Calculated properties

Calculations on the aqueous acid–base equilibrium [Sb(C₂H₄NO₂)(OH)₂(H₂O)] ⇌ H⁺ + [Sb(C₂H₄NO₂)(OH)₃]⁻ (ligand, in any protonation state: glycinate) with ωB97M-V/C-PCM//B3LYP-D4 with no outer waters and a literature proton hydration energy (remark: the same calculation in ωB97M-V/SMD missed its lab check) yield a pKa at 25 °C of 9.8.
With LC-ωPBE-D3(BJ)/SMD//B3LYP-D4 with no outer waters and a literature proton hydration energy, we obtain for the aqueous equilibrium [Ti(C4H4O6)(OH)2(H2O)2] ⇌ [Ti(C4H3O6)(OH)2(H2O)]⁻ + H2O + H⁺ (ligand, in any protonation state: L-tartrate) (remark: the same calculation in ωB97M-V/SMD missed its lab check; the method's mean absolute error on like measurements is 4.1 log units) a pKa at 25 °C of 1.1.
Calculations on the aqueous equilibrium [Ga(C6H5O7)(H2O)3] ⇌ [Ga(C6H5O7)(OH)(H2O)2]⁻ + H⁺ (ligand, in any protonation state: citrate) with r2SCAN-D4/SMD//B3LYP-D4 with 12 explicit outer waters (remark: the same calculation in ωB97M-V/SMD missed its lab check; the method's mean absolute error on like measurements is 2.6 log units) yield a pKa at 25 °C of 1.8.
Calculations on the aqueous-phase deprotonation reaction [Pd(C₃H₄N₂)(H₂O)₃]²⁺ → [Pd(C₃H₄N₂)(OH)(H₂O)₂]⁺ + H⁺ (ligand, in any protonation state: imidazole) with ωB97M-V/SMD//B3LYP-D4 with no outer waters and a literature proton hydration energy (remark: this method missed its lab check; the method's mean absolute error on like measurements is 4.1 log units) yield a pKa at 25 °C of -1.0 and a standard Gibbs energy of reaction at 25 °C of -5.7 kJ/mol.
With r2SCAN-D4/SMD//B3LYP-D4 with 12 explicit outer waters, we obtain for the aqueous equilibrium [In(C2H3O2)(H2O)5]²⁺ ⇌ [In(C2H3O2)(OH)(H2O)4]⁺ + H⁺ (ligand, in any protonation state: acetate) (remark: the same calculation in ωB97M-V/SMD missed its lab check; the method's mean absolute error on like measurements is 2.6 log units) a pKa at 25 °C of 1.6.
Calculations on the aqueous-phase deprotonation reaction [CoF(H₂O)₅]²⁺ → [CoF(OH)(H₂O)₄]⁺ + H⁺ with r2SCAN-D4/SMD//B3LYP-D4 with no outer waters and a literature proton hydration energy (remark: the same calculation in ωB97M-V/SMD missed its lab check; the method's mean absolute error on like measurements is 4.0 log units) yield a pKa at 25 °C of -3.6.
Calculations on [Cr(NH₃)₃(H₂O)₃]³⁺(aq) ⇌ [Cr(NH₃)₃(OH)(H₂O)₂]²⁺(aq) + H⁺(aq) with r2SCAN-D4/SMD//B3LYP-D4 with no outer waters and a literature proton hydration energy (remark: the same calculation in ωB97M-V/SMD missed its lab check; the method's mean absolute error on like measurements is 4.0 log units) yield a pKa at 25 °C of -1.6.
With ωB97M-V/SMD//B3LYP-D4 with no outer waters and a literature proton hydration energy, we obtain for the dissociation of [Cu(H₂PO₄)(H₂O)₅]⁺ into [Cu(HPO₄)(H₂O)₄], H₂O and H⁺ in water (ligand, in any protonation state: phosphate) (remark: this method missed its lab check; the method's mean absolute error on like measurements is 4.1 log units) a pKa at 25 °C of 1.4 and a standard Gibbs energy of reaction at 25 °C of 8.1 kJ/mol.
With PBE0-D3(BJ)/SMD//B3LYP-D4 with 12 explicit outer waters, we obtain for the aqueous equilibrium [FeCl3(H2O)3] ⇌ [FeCl3(OH)]⁻ + 2 H2O + H⁺ (remark: the same calculation in ωB97M-V/SMD missed its lab check; the method's mean absolute error on like measurements is 2.2 log units) a pKa at 25 °C of 3.4.
With r2SCAN-D4/SMD//B3LYP-D4 with 12 explicit outer waters, we obtain for the aqueous equilibrium [Ru(C4H5O6)(H2O)4]²⁺ ⇌ [Ru(C4H4O6)(H2O)4]⁺ + H⁺ (ligand, in any protonation state: L-tartrate) (remark: the same calculation in ωB97M-V/SMD missed its lab check; the method's mean absolute error on like measurements is 2.6 log units) a pKa at 25 °C of -2.7.
Calculations on the aqueous equilibrium [SnCl3(OH)(H2O)2] ⇌ [SnCl3(OH)2(H2O)]⁻ + H⁺ with LC-ωPBE-D3(BJ)/SMD//B3LYP-D4 with no outer waters and a literature proton hydration energy (remark: the same calculation in ωB97M-V/SMD missed its lab check; the method's mean absolute error on like measurements is 4.1 log units) yield a pKa at 25 °C of 2.7.
Calculations on the acid dissociation [Cd(OH)₂(H₂O)₃] ⇌ [Cd(OH)₃(H₂O)]⁻ + H₂O + H⁺ in aqueous solution with ωB97M-V/SMD//B3LYP-D4 with no outer waters and a literature proton hydration energy (remark: this method missed its lab check; the method's mean absolute error on like measurements is 4.1 log units) yield a pKa at 25 °C of 12.6 and a standard Gibbs energy of reaction at 25 °C of 71.9 kJ/mol.
With PBE0-D3(BJ)/SMD//B3LYP-D4 with 12 explicit outer waters, we obtain for the aqueous-phase conversion of [Zn(C₂H₄NO₂)(H₂O)₄]⁺ to [Zn(C₂H₄NO₂)(OH)(H₂O)₃] with release of H⁺ (ligand, in any protonation state: glycinate) (remark: the same calculation in ωB97M-V/SMD missed its lab check; the method's mean absolute error on like measurements is 2.2 log units) a pKa at 25 °C of 8.3.
Calculations on the aqueous equilibrium [Ni(C2H7O7P2)(H2O)5]⁺ ⇌ [Ni(C2H6O7P2)(H2O)4] + H2O + H⁺ (ligand, in any protonation state: 1-hydroxyethane-1,1-diphosphonate) with PBE0-D3(BJ)/SMD//B3LYP-D4 with 12 explicit outer waters (remark: the same calculation in ωB97M-V/SMD missed its lab check; the method's mean absolute error on like measurements is 2.2 log units) yield a pKa at 25 °C of -2.7.
Calculations on the aqueous acid–base equilibrium [Zr(OH)₄(H₂O)₂] ⇌ H⁺ + [Zr(OH)₅(H₂O)]⁻ with r2SCAN-D4/SMD//B3LYP-D4 with 12 explicit outer waters (remark: the same calculation in ωB97M-V/SMD missed its lab check; the method's mean absolute error on like measurements is 2.6 log units) yield a pKa at 25 °C of 6.1.
Calculations on the aqueous equilibrium [Al(HSO4)(H2O)5]²⁺ ⇌ [Al(SO4)(H2O)5]⁺ + H⁺ (ligand, in any protonation state: sulfate) with r2SCAN-D4/SMD//B3LYP-D4 with 12 explicit outer waters (remark: the same calculation in ωB97M-V/SMD missed its lab check; the method's mean absolute error on like measurements is 2.6 log units; a species often fell apart among outer waters) yield a pKa at 25 °C of -4.8.
Calculations on the aqueous equilibrium [CoF5(H2O)]²⁻ ⇌ [CoF5(OH)]³⁻ + H⁺ with ωB97M-V/C-PCM//B3LYP-D4 with no outer waters and a literature proton hydration energy (remark: the same calculation in ωB97M-V/SMD missed its lab check; a species may have a lower form) yield a pKa at 25 °C of 16.4.
With ωB97M-V/SMD//B3LYP-D4 with no outer waters and a literature proton hydration energy, we obtain for the aqueous-phase deprotonation reaction [Cr(OH)(H₂O)₅]²⁺ → [Cr(OH)₂(H₂O)₄]⁺ + H⁺ (remark: this method missed its lab check; the method's mean absolute error on like measurements is 4.1 log units) a pKa at 25 °C of -0.2 and a standard Gibbs energy of reaction at 25 °C of -1.4 kJ/mol.
Calculations on the dissociation of [Zn(C₂H₃O₂)(H₂O)₅]⁺ into [Zn(C₂H₃O₂)(OH)(H₂O)₃], H₂O and H⁺ in water (ligand, in any protonation state: acetate) with ωB97M-V/SMD//B3LYP-D4 with 12 explicit outer waters plus a DLPNO-CCSD(T) correction found without them (remark: the same calculation in ωB97M-V/SMD missed its lab check; the method's mean absolute error on like measurements is 1.9 log units) yield a pKa at 25 °C of 7.6.
Calculations on the aqueous acid–base equilibrium [WO(O₂)₂(H₂O)₂] ⇌ H⁺ + [WO(O₂)₂(OH)(H₂O)]⁻ (ligand, in any protonation state: peroxide) with r2SCAN-D4/SMD//B3LYP-D4 with no outer waters and a literature proton hydration energy (remark: the same calculation in ωB97M-V/SMD missed its lab check; the method's mean absolute error on like measurements is 4.0 log units) yield a pKa at 25 °C of -3.6.
With ωB97M-V/SMD//B3LYP-D4 with no outer waters and a literature proton hydration energy, we obtain for [Fe(C₃H₄N₂)(H₂O)₅]³⁺(aq) ⇌ [Fe(C₃H₄N₂)(OH)(H₂O)₄]²⁺(aq) + H⁺(aq) (ligand, in any protonation state: imidazole) (remark: this method missed its lab check; the method's mean absolute error on like measurements is 4.1 log units) a pKa at 25 °C of -7.7 and a standard Gibbs energy of reaction at 25 °C of -43.8 kJ/mol.
Calculations on the aqueous-phase deprotonation reaction [Pd(C₆H₅N₃)(H₂O)₃]²⁺ → [Pd(C₆H₄N₃)(H₂O)₃]⁺ + H⁺ (ligand, in any protonation state: benzotriazole) with PBE0-D3(BJ)/SMD//B3LYP-D4 with no outer waters and a literature proton hydration energy (remark: the same calculation in ωB97M-V/SMD missed its lab check; the method's mean absolute error on like measurements is 4.1 log units) yield a pKa at 25 °C of 0.7.
Calculations on H⁺ release by C₆H₆NO₂⁺ in water to form its conjugate base C₆H₅NO₂ (ligand, in any protonation state: picolinate) with r2SCAN-D4/SMD//B3LYP-D4 with 12 explicit outer waters (remark: the method's mean absolute error on like measurements is 2.0 log units) yield a pKa at 25 °C of 0.0.
With DLPNO-CCSD(T)/CBS//B3LYP-D4 plus ωB97M-V/SMD solvation with no outer waters and a literature proton hydration energy, we obtain for the aqueous-phase conversion of [P(OH)₄]⁺ to [PO(OH)₃] with release of H⁺ (remark: the same calculation in ωB97M-V/SMD missed its lab check; the method's mean absolute error on like measurements is 4.4 log units) a pKa at 25 °C of -10.7.